Crystal; Symmetry; Case; Theory; Remark; Result; expt.
Ir11Ni; P-6m2; -; DFT-PBE; -; lowest optical phonon frequency at Γ (imaginary shown as negative) 24.38 cm-1; -
CdZnS2; P3m1; on the lattice of CdZnSe2; DFT (LDA); -; bulk modulus B_0 37 GPa; -
Pb4C3Ge; P-4m2; -2% biaxial strain in the (001) plane; SevenNet-0 (machine-learned potential); doubtful: it relaxed to a cell whose proportions differ from the given one's by over 8%; "strain energy 3.416 meV per atom; average in-plane stress (tensile positive) -1.235 GPa"; -
δ-HfN; -; -; DFT-PBE; -; formation energy from the elements -1.83 eV atom⁻¹; formation enthalpy = -369.4 kJ/mol (NaCl type)